Computed values

U₂TcC₂ in I4/mmm, #139 was studied in r2SCAN, where its magnetic moment per atom equals 0.0 μB/atom.
FeBrCl₂ in C2/m, #12 was studied in r²SCAN+U, where its ΔHf equals -0.9 eV atom⁻¹.